DFT results

According to r2SCAN meta-GGA, C at the Mo(110)/TiN(111) coincidence interface with Ti-terminated TiN (solute coverage 1 atom per 0.98 nm², 14:13 coincidence cell, 0.8° rotation, TiN strained 0.2% and -2.7%) (remark: this method missed its lab check; an idealized interface, with no sites tried inside the TiN) has a Rice-Wang ΔW_sep per solute, solute retained on the cleaved TiN surface (< 0 embrittling) of 0.83 eV and an areal change in work of separation caused by the solute (negative if embrittling), solute on the TiN fracture surface of 0.14 J/m².
At the r²SCAN with spin–orbit coupling + Boltzmann transport with a constant mean free path level, LuCuSn [P63mc] (r2SCAN structure) (remark: the same calculation in r2SCAN missed its lab check; the mean Hall coefficient's sign depends on the scattering that is assumed; so anisotropic that a polycrystal's value can lie far from the mean) shows an ordinary RH at 295 K (H ∥ a, low-field limit, negative if electron-like) of -18.1 ×10⁻¹⁰ m³/C, a 295 K low-field ordinary Hall coefficient (B along c, electrons negative, holes positive) of -0.070 ×10⁻¹⁰ m³/C and an ordinary ⟨RH⟩ (295 K, B → 0, orientation average) of -12.1 ×10⁻¹⁰ m³/C.
According to transition-state theory on optB88-vdW//r²SCAN+rVV10, bis(tert-butylimido)bis(dimethylamido)molybdenum adsorbed on a full inhibitor layer of ethanol (bound by EtOH → C2H5O* + ½ H2; 5.9 per nm²), less one molecule per cell, on bare Mo(110) (1.54 nm² cell) (remark: not checked against measurements; the reference layer relaxed to a lower form; with estimated vibrations) has a lg(k_des/s⁻¹), molecular desorption, T = 150 °C of 9.4, a lg(k_des/s⁻¹), molecular desorption, T = 250 °C of 11.4 and a lg(k_des/s⁻¹), molecular desorption, T = 350 °C of 12.7.
According to harmonic transition-state theory on r²SCAN+rVV10//rev-vdW-DF2, CH₃C(CH₂)CH₃_ads → CH₃C(CH)CH₃_ads + H_ads on silicon-terminated TaSi₂(101̄2) (remark: the same calculation in rev-vdW-DF2 missed its lab check on barriers) has a base-10 logarithm of the forward reaction rate constant in s⁻¹ at 200 °C of 5.5, a base-10 logarithm of the forward reaction rate constant in s⁻¹ at 300 °C of 6.8, a base-10 logarithm of the forward reaction rate constant in s⁻¹ at 400 °C of 7.8, a log10 of the reverse rate coefficient in s⁻¹ per surface site at 300 °C, for unit coverages of the reacting species of 3.8 and a log10 of the probability of reaction per surface impingement from the gas at 300 °C of -1.7.